Crystal	Space group	Functional	Bader charge of H [e]
Li4Pt9H27	P-3m1	r2SCAN	-0.14